Computed values

Task: estimate the DFT (r2SCAN) result for GeTi₆ (No. 157) (remark: the magnetic order is undecided).
Answer: largest atomic moment 0.59 μB, magnetisation 0.06 T and size of the spin polarisation at Fermi level 7 %

Q: What does DFT (r2SCAN) give for LuOsPd (No. 156)?
A: The net moment is 0.00 μB per atom.